## InGa2AlO6 [No. 15]
DFT (PBEsol) results
shear modulus: 73 GPa
Young modulus: 192 GPa

## La6P5 [C2/m]
r2SCAN meta-GGA results
shear modulus: 37 GPa
Young modulus: 93 GPa